When a Zn vacancy with added 2 H near the interface of amorphous Al2O3 on ZnO(11-20) (2.3 Å deep in ZnO, measured from interface 1) is calculated with HISS (remark: one site in one model; a metastable level in HSE06; the same calculation in HSE06 missed its lab check), the +2/+1 CTL relative to the ZnO VBM is 1.83 eV and the +1/0 CTL relative to the ZnO VBM is 0.66 eV.